{"compound": "CHCHCHCHC(CH)O(ads) on Ir(211)", "method": "rev-vdW-DF2", "shortest C–Ir bond length between adsorbate and surface [Å]": 2.00, "shortest O–Ir bond length between adsorbate and surface [Å]": 2.11, "maximum C-C bond length within the adsorbate [Å]": 1.47, "length of the C–O bond in the adsorbed state [Å]": 1.28}